BiNiF6 (R-3) was studied in r2SCAN (remark: doubtful), where its near-EF spin polarization equals -26.32 %.
Within r2SCAN, a neutral Ni-on-Co antisite in ZrCoNiZn (F-43m) (32-site supercell) is found to have a near-EF spin polarization of 37.88 %.
Mn3Al2B2 (Cmmm) was studied in PBEsol, where its near-EF spin polarization equals -33.22 % and its largest local spin magnetic moment μ_spin equals 1.677 μ_B.
CoAl5 (P-3m1) was studied in HSE06 (remark: doubtful: the cells may be in different spin or electronic states, so their differences needn't come from the stated change), where its near-EF spin polarization equals -12.44 % and its largest local spin magnetic moment μ_spin equals 1.406 μ_B.
Co substituting for Sn in Au5Sn (R32) (1 in 4) was studied in LDA, where its near-EF spin polarization equals -29.54 %, its total spin magnetic moment of the cell equals 1.953 μ_B and its largest local spin magnetic moment μ_spin equals 1.850 μ_B.
A Sb substitutional on Nb (site 2 of 2) in Nb3MnSe6 (P6_322) (site fraction 1/12) was studied in PBEsol (remark: doubtful: the average over energy may be far from the value at the Fermi level itself, and can even change the other way), where its near-EF spin polarization equals 35.37 %.
Zn4RuO6 (R-3c) was studied in r2SCAN, where its near-EF spin polarization equals -96.78 % and its largest local spin magnetic moment μ_spin equals 1.551 μ_B.
A W substitutional on Cr in CrMn2Ni (P4/mmm) (site fraction 1/8) was studied in r2SCAN (remark: doubtful: the average over energy may be far from the value at the Fermi level itself, and can even change the other way), where its near-EF spin polarization equals -7.76 %.
Eu substituting for Sr (14-fold site) in Sr5Bi3 (P63/mcm) (1 in 20) was studied in HSE06, where its near-EF spin polarization equals 7.90 % and its largest local spin magnetic moment μ_spin equals 7.038 μ_B.
Within PBEsol, a (001)-oriented surface of Fe3Co2Ni7 (C2) (slab thickness = 18.1 Å) (remark: doubtful) is found to have a near-EF spin polarization of -57.25 %.
Within r2SCAN, a (100)-oriented surface of La3Cu2Sn2 (Immm) (slab thickness = 6.6 Å) (remark: doubtful) is found to have a near-EF spin polarization of 29.49 %.
ErAuCu4 (F-43m) was studied in PBEsol, where its near-EF spin polarization equals -58.68 % and its largest local spin magnetic moment μ_spin equals 2.594 μ_B.
A neutral F interstitial in Rb2NiF5 (P4/mmm) (32-site supercell) was studied in PBEsol (remark: doubtful: the k-mesh, or the interpolation on it, may be too coarse), where its near-EF spin polarization equals 11.67 %, its total spin magnetic moment of the cell equals 0.162 μ_B and its largest local spin magnetic moment μ_spin equals 0.113 μ_B.
Within r2SCAN, Sr2NiZn2P3 (P63/mmc) (remark: doubtful) is found to have a near-EF spin polarization of -22.80 %.
A (001)-oriented surface of NiCu (C2/m) (slab thickness = 4.2 Å) was studied in PBEsol (remark: doubtful), where its near-EF spin polarization equals -59.77 %.
Within r2SCAN+rVV10, a neutral Cr-on-Ir antisite (site 1 of 2) in TiCrIr6 (P-6m2) (24-atom cell) is found to have a near-EF spin polarization of 13.96 % and a largest local spin magnetic moment μ_spin of 2.498 μ_B.